First-principles data

## Sn3TiS4Te4 (C2), Bi_Sn (next to 2 S and 4 Te), 1/6 substitution
DFT (PBEsol) results
average DOS within approximately ±0.4 eV of the Fermi level: 0.392 states/eV per atom

## AuRb3I2 (I4/mmm)
SOGGA results
average electron effective mass: 0.61 m_e